orthorhombic Gd$_{2}$TiO$_{5}$
functional: r2SCAN
average volume per atom: 13.4 Å^3/atom

Sc4SbTe4 (C2/m)
functional: r²SCAN+rVV10
elastic stiffness C11: 86.5 GPa
elastic stiffness C12: 36.1 GPa
elastic stiffness C13: 26.2 GPa
elastic stiffness C22: 101 GPa
elastic stiffness C23: 20.6 GPa
elastic stiffness C33: 111 GPa

Zn$_{3}$(AsO$_{4}$)$_{2}$ (C2/c, No. 15)
functional: r²SCAN shifted to the HSE06 gap
refractive index n for 589 nm light polarised at 27° to the c axis: 1.74
refractive index along the b axis at 589 nm: 1.76
n(589 nm) at 45° from the a axis: 1.76

Ba$_{3}$AlN$_{3}$ (P2$_{1}$/c, No. 14)
functional: r2SCAN
electron effective mass along the b axis: 1.0 m_e
electron effective mass at 3° from [101]: 1.5 m_e
electron effective mass at 15° from [10$\bar{1}$]: 4.8 m_e

Ba$_{2}$Pd$_{4}$CuGa$_{3}$ (P$\bar{4}$m2, No. 115)
functional: r2SCAN
remark: metallic, and in good metals electrons carry most of the heat
K/G: 4.24
longitudinal sound velocity v$_{L}$: 3.63 km s⁻¹
speed of sound (transverse waves): 1.54 km s⁻¹
average speed of sound: 1.74 km s⁻¹
Debye characteristic temperature: 188 K
glass limit of κ$_{lat}$: 0.49 W/mK

ScRh6Sb4 (P-6m2)
functional: r2SCAN
Sc-site V$_{zz}$: -1.45 ×10²¹ V/m²
asymmetry parameter of the electric field gradient at Sc: 0.00
magnitude of e²qQ/h at the Sc site: 7.73 MHz
highest ν$_{NQR}$(Sc): 1.66 MHz

Sr$_{2}$RhF$_{7}$ (P2$_{1}$/c, No. 14)
functional: HSE06
calculated E$_{g}$: 4.53 eV

HfV$_{2}$MoO$_{6}$ (R3, No. 146)
functional: r²SCAN+U
calculated direct gap E$_{g}$^dir: 0.98 eV
calculated electronic band gap E$_{g}$ with SOC included: 0.92 eV

Ca2Pd4GaSi3 (P-4m2)
functional: r2SCAN
magnitude of e²qQ/h at the Ga site: 15.0 MHz
highest ν$_{NQR}$(Ga): 7.50 MHz

CsUTe$_{2}$F (P2$_{1}$/m, No. 11)
functional: r²SCAN+rVV10
calculated electronic band gap E$_{g}$ with SOC included: 0.00 eV

Ca$_{3}$Ga$_{2}$Ge$_{3}$O$_{12}$ garnet
functional: r2SCAN
magnitude of e²qQ/h at the Ga site: 5.93 MHz
highest ν$_{NQR}$(Ga): 2.97 MHz
Ge-site V$_{zz}$: -3.76 ×10²¹ V/m²
asymmetry parameter of the electric field gradient at Ge: 0.00
magnitude of e²qQ/h at the Ge site: 17.8 MHz
highest ν$_{NQR}$(Ge): 2.97 MHz

Pr$_{2}$Ir$_{2}$O$_{7}$ pyrochlore
functional: HSE06
remark: 4f levels left out
calculated direct gap E$_{g}$^dir: 0.87 eV

VAsP (C2/m)
functional: r2SCAN
magnitude of e²qQ/h at the As site: 47.7 MHz
highest ν$_{NQR}$(As): 24.6 MHz
P-site V$_{zz}$: -6.65 ×10²¹ V/m²
asymmetry parameter of the electric field gradient at P: 0.76

Cu2MgMnS4 (I-42m)
functional: HSE06
calculated energy gap for one spin direction: 3.86 eV

V$_{12}$AuAl$_{3}$ (Pmmm, No. 47)
functional: r2SCAN
logarithmic volume derivative of the magnetic moment: 6.97
modulus of hydrostatic compression: 132 GPa

Sn5TeSe4 (C2/m)
functional: r²SCAN+rVV10
rigidity modulus: 31.5 GPa
elastic modulus: 78.8 GPa
Poisson ratio (ν): 0.25
mass per unit volume: 6.21 g/cm³
modulus of hydrostatic compression: 52.6 GPa
universal elastic anisotropy index: 2.2

Rb$_{2}$KZnBr$_{5}$ (I4/mcm, No. 140)
functional: r²SCAN+rVV10
effective mass of electrons in the (001) plane: 0.41 m_e
electron effective mass m$_{e}$* along the c direction: 0.37 m_e

AcCrO$_{4}$Cl (C2/m, No. 12)
functional: r²SCAN with spin–orbit coupling
energy separation of the spin-split valence bands: 0.00 meV
linear spin-splitting coefficient for holes: 0.00 eV Å
energy separation of the spin-split conduction bands: 0.00 meV
linear spin-splitting coefficient of the conduction band: 0.00 eV Å

Cs$_{2}$Mo$_{15}$S$_{19}$ (R$\bar{3}$c, No. 167)
functional: r2SCAN
Drude plasma energy ħΩ_p: 0.64 eV
root-mean-square Fermi velocity: 0.91 ×10⁵ m/s
λ × ρ$_{0}$: 120 ×10⁻¹⁶ Ω m²
plasma frequency along the direction where it is lowest: 0.58 eV
largest principal value of ω$_{p}$: 0.67 eV
ρλ product along the best axis: 115 ×10⁻¹⁶ Ω m²

VTc$_{2}$O$_{9}$ (Cmc2$_{1}$, No. 36)
functional: r²SCAN+rVV10
conduction-band effective mass: 2.20 m_e

Mn$_{15}$O$_{28}$ (P$\bar{1}$, No. 2)
functional: r²SCAN+U
saturation magnetization: 1.16 T

Ca$_{6}$Fe$_{2}$Sn$_{7}$ (C2/m, No. 12)
functional: r2SCAN
heat of formation: -0.51 eV atom⁻¹

YZn$_{2}$Ga (Amm2, No. 38)
functional: r2SCAN
real part ε$_{1}$ of the complex permittivity for 633 nm light: 3.0
ε″(633 nm): 25

CrFeB (Pnma, No. 62)
functional: r2SCAN
B-site V$_{zz}$: 0.29 ×10²¹ V/m²
asymmetry parameter of the electric field gradient at B: 0.83
magnitude of e²qQ/h at the B site: 0.288 MHz
highest ν$_{NQR}$(B): 0.160 MHz

Ba$_{5}$PdAu$_{4}$ (P4/mmm, No. 123)
functional: r2SCAN
average interband contribution to Im(ε) in the 800–2500 nm range: 7.8

CrFe6Ge (Pm-3)
functional: r2SCAN
DOS at E$_{F}$: 0.59 per eV per atom

La$_{4}$RhSe$_{2}$S (P2/m, No. 10)
functional: r²SCAN+rVV10
average volume per atom: 27.3 Å^3/atom

Mg4PdGa (I422)
functional: r2SCAN
remark: metallic, and in good metals electrons carry most of the heat
K/G: 2.82
longitudinal sound velocity v$_{L}$: 4.88 km s⁻¹
speed of sound (transverse waves): 2.39 km s⁻¹
average speed of sound: 2.69 km s⁻¹
Debye characteristic temperature: 299 K
glass limit of κ$_{lat}$: 0.75 W/mK

Na$_{4}$Cr$_{3}$VSe$_{8}$ (R$\bar{3}$m, No. 166)
functional: r2SCAN
VB effective density of states at room temperature: 1.4e+20 cm⁻³
spacing between the uppermost valence band and the next one of like spin: 0.01 eV
magnitude of the VBM offset between spin channels: 0.18 eV

Sr$_{3}$LuRhO$_{6}$ (R$\bar{3}$c, No. 167)
functional: HSE06
calculated direct gap E$_{g}$^dir: 4.14 eV
calculated electronic band gap E$_{g}$ with SOC included: 4.08 eV

Th₃PuN₆ (P-1, no. 2)
functional: r2SCAN
spacing between the uppermost valence band and the next one of like spin: 0.01 eV

CmTeI (Pmmn, No. 59)
functional: HSE06
calculated E$_{g}$: 2.28 eV